Calculated properties

Calculations on Tc on Zn's site in wurtzite ZnO in P63mc (charge +3, spin 1, about C3v symmetry, nucleus: Zn with 4 O at 1.90 to 2.24 Å, 3.11 Å from the atom with the most spin, mean of 3 alike) with DD-PBE0 on HSE06 geometries (remark: the isotropic part lacks core polarization) yield a ⁶⁷Zn isotropic hyperfine interaction A$_{iso}$ of 6.99 MHz and a ⁶⁷Zn anisotropic hyperfine constant b (A∥ = a + 2b) of 0.38 MHz.